DFT results

At the PBE0-D3(BJ) level, the gas-phase reaction AlMe2F → AlMeF + Me shows an Al-C bond length to the leaving ligand in the reactant of 1.942 angstrom, a total Wiberg-Mayer bond index to the leaving ligand of 0.82, a relaxed bond force constant k_relaxed for the bond that dissociates of 238 N/m, a q_Bader(LG), reactant (LG = leaving group) of -0.74 e and an unrelaxed electronic dissociation energy of 387 kJ/mol. According to ωB97M-V/SMD//B3LYP-D4 with 12 explicit outer waters plus a DLPNO-CCSD(T) correction found without them, the aqueous equilibrium [GeF4(H2O)2] + F⁻ ⇌ [GeF5(H2O)]⁻ + H2O (remark: the same calculation in ωB97M-V/SMD missed its lab check; the method's mean absolute error on like measurements is 2.3 log units) has a log₁₀ K_bind (25 °C) of 2.0. At the PBEsol at r2SCAN's lattice level, Al on Zn's site in zinc-blende ZnSe [F-43m] (charge +1, Td symmetry) shows an average Al–Se bond length (4 bonds of the defect Al, 64-site supercell, single k-point) of 2.429 angstrom. According to PBEsol at r2SCAN's lattice, In on Si's site next to interstitial O in diamond cubic Si [Fd-3m] (charge 0, Cs symmetry, local vibrational mode: the 2nd highest of 2, mostly of atoms other than the defect's O) has a harmonic mode frequency ω (64-site supercell, Brillouin zone sampled at one point) of 603 cm-1. According to LAK on r2SCAN geometries, an O atom (bonded to 1 In, 1 Ga and 2 Zn at 1.95 to 2.23 Å) in a-InGaZnO4 obtained at a quenching rate of 270 K ps⁻¹ (no defects, quench #4) (remark: such values missed their lab check; a learned potential made the glass) has a ¹⁷O NMR quadrupolar coupling parameter C_Q of 2.36 MHz. At the rev-vdW-DF2 level, N(CH3)2-covered Ni/Si-terminated NiSi(111) (surface cell area 1.16 nm²) (remark: the surface itself rearranges; a forced packing, past saturation) shows a WF at 6.0 per nm² of 3.18 eV, a q_Bader per adsorbate (average, 6.0 nm⁻²) of -0.74 e, a WF at 6.9 per nm² of 2.90 eV and a q_Bader per adsorbate (average, 6.9 nm⁻²) of -0.77 e. At the r2SCAN+rVV10 level, the reaction Ru(cymene)(chd) → C16H21Ru* + H* (by C-H scission; Ru(cymene)(chd) = (1,3-cyclohexadiene)(p-cymene)ruthenium) at a full inhibitor layer of acetylacetone (enol) (bound by Hacac → C5H7O2* + ½ H2; 2.5 per nm²) on bare (0001) face of ruthenium (1.57 nm² supercell) (remark: not checked against measurements; a spectator ligand has slipped on or left its metal; other bonds change too; the inhibitors move aside, over an unknown barrier) shows a reaction energy to the adsorbed products, relative to the separated reactants of -0.29 eV. At the r2SCAN level, a complex of Mg substituting for Hf and C substituting for O in baddeleyite-type HfO2 (most stable geometry for each charge state) (remark: its two charges lie on unlike sites or axes; not checked against measurements) shows a donor level (0/+1) above Ev of 2.60 eV, a dε(+1/0)/dP, referenced to the VBM of 22 meV/GPa and a pressure dependence of the (+1/0) level depth below EC, d(EC − ET)/dP of -17 meV/GPa. At the LAK + Boltzmann transport with a constant relaxation time level, NbNiGe [#62] (r2SCAN cell and atomic positions, with c > a > b) (remark: the same calculation in r2SCAN missed its lab check on Hall coefficients for a constant mean free path; so anisotropic that a polycrystal's value can lie far from the mean) shows a weak-field ordinary Hall coefficient at 295 K with the magnetic field along the a axis of -3.98 ×10⁻¹⁰ m³/C, an ordinary Hall effect (OHE) coefficient in a weak b-axis magnetic field at 295 K (negative for electrons) of 0.032 ×10⁻¹⁰ m³/C, an ordinary part of the weak-field Hall coefficient at 295 K for H//c (RH < 0 if electron-like) of -3.97 ×10⁻¹⁰ m³/C and a direction-averaged initial slope dρ_H/dB of the ordinary Hall resistivity at 295 K (negative if electron-like) of -2.64 ×10⁻¹⁰ m³/C. At the HSE06 level, an O atom (bonded to 2 Si at 1.61 to 1.67 Å with an angle of 141°; 3.3 Å from the defect's centre; 0.6 Å into the amorphous SiO2 from the Si/SiO2 interface at the channel's lower face) at a Si dangling bond (backed by three Si, a centre of the Pb family) (charge -1; 0.6 Å into the Si from the Si/SiO2 interface at the channel's lower face) in a stack of HfO2/SiO2 on Si(110) (remark: one small model of the interface) shows an IAO-derived net atomic charge q(O) in the ground state of -0.90 e. According to r2SCAN+rVV10 on rev-vdW-DF2 geometries, an ordered monolayer of C6H6O (R-OH → RO* + H*, R = phenyl, H* on a surface anion) on bare (0001) surface of α-Al2O3 (coverage 3.41 molecules nm⁻², 2 per surface cell) (remark: not checked against measurements) has a grafting energy per molecule from the vapour onto the ungrafted surface (favourable when negative) of -2.36 eV. At the r2SCAN+rVV10//rev-vdW-DF2 level, Nb5N6 [#193] (remark: not checked against measurements) shows a formation energy from the elements of -1.4 eV atom⁻¹. According to HSE06, a complex of an O monovacancy and F substituting for O in beta-Ga2O3 [#12] (most stable geometry for each charge state) (remark: the pair may not be bound; not checked against measurements) has a relaxation volume (charge state +3, electron reservoir at the VBM) of 4.9 Å3, a V_rel (q = +3, EF = CBM) of 27.1 Å3, a gradient of formation energy against tensile biaxial strain, (001) plane, charge +3, p-type limit (EF at VBM) of -4 meV/% and a strain sensitivity of the charged-state formation energy at the VBM, q = +3, uniaxial tensile stress along [100], signed per unit tensile strain of 47 meV/%. At the LC-ωPBE-D3(BJ)/SMD//B3LYP-D4 level, the aqueous cleavage of the Si-O bond of SiH2(SiH3)-OH (a cluster model of silicon) by HF with H3O⁺ (3 extra explicit H2O, [preassociated etchant] = 1 M, associative mechanism) (remark: this method missed its lab check; the change with temperature is unreliable) shows a log10 of the reaction rate per bond in 1/s from the Eyring equation at 80 °C with the preassociated etchant complex at 1 M of 4.6. At the r2SCAN+rVV10 level, the reaction O-H* + TiCl4 → O-TiCl3* + HCl on amorphous TiO2 with 4.1×10¹⁴ OH/cm² (1.46 nm² supercell) (remark: one patch of a glass that a learned potential made) shows a Bader charge of the reacting H atom at the transition state of 0.49 e, a Bader charge of the reacting Ti atom at the transition state of 2.15 e and a Bader charge of the reacting Cl atom at the transition state of -0.54 e. At the r2SCAN level, an O atom (of a hydroxyl; neighbours In at 2.23 Å (which has 6 O), In at 2.35 Å (6 O), In at 2.41 Å (6 O); H at 0.971 Å; 0.97 Å from the defect) at interstitial H (charge +1; as a hydroxyl; nearest metals In at 2.5 Å, In at 2.6 Å, In at 2.6 Å, In at 2.9 Å and In at 3.1 Å) in amorphous In-Ga-Zn-O (In:Ga:Zn = 10:1:1) (remark: such values missed their lab check; a learned potential made the glass) shows a ¹⁷O NMR quadrupolar coupling parameter C_Q of -6.45 MHz and an asymmetry ηQ of the quadrupole coupling tensor of 0.42.